Computed values

Task: estimate the PBEsol0 result for Cd8Mg2SeSTe8 (P1, no. 1) (remark: doubtful: it includes the strain energy of another functional's geometry).
Answer: mixing energy relative to Cd4MgSTe4 and Cd4MgSeTe4 in the Cm structure 0.062 meV/atom